DFT-HSE06 run on V_As near the In0.5Al0.5As/In0.5Ga0.5As(001) interface, with the In0.5Al0.5As pseudomorphic, In0.5Al0.5As side of interface 1, d = 2.2 Å, NN = 2 Al + 2 In (remark: one site in one model; one charge is only metastable; this method missed its lab check) finished: trap energy ET − EV for the +3/+1 transition, with respect to the In0.5Al0.5As valence band = -0.10 eV, distance below the In0.5Al0.5As CBM of the Fermi level at which charge states +3 and +1 have equal formation energy = 1.43 eV, trap energy ET − EV for the +2/+1 transition, with respect to the In0.5Ga0.5As valence band = -0.60 eV, distance below the In0.5Ga0.5As CBM of the Fermi level at which charge states +2 and +1 have equal formation energy = 1.11 eV, trap energy ET − EV for the +2/+1 transition, with respect to the In0.5Al0.5As valence band = -0.38 eV, distance below the In0.5Al0.5As CBM of the Fermi level at which charge states +2 and +1 have equal formation energy = 1.71 eV